First-principles data

Cu2MgSSe3Si (Cm, no. 8) (at 600 K) was studied in DFT (r2SCAN), where its median mean free path (MFP) of heat-conducting phonons equals 63 nm, its median v_g of heat-carrying phonons equals 2.4 km/s and its τ_median of heat-conducting phonons equals 21 ps.
Within DFT (r2SCAN), Fe2ScSi2 (Pbcm, no. 57) (at 600 K) is found to have a frequency ω at which the normalized cumulative κ_L reaches 50% of 112 cm⁻¹ and a frequency ω at which the normalized cumulative κ_L reaches 90% of 240 cm⁻¹.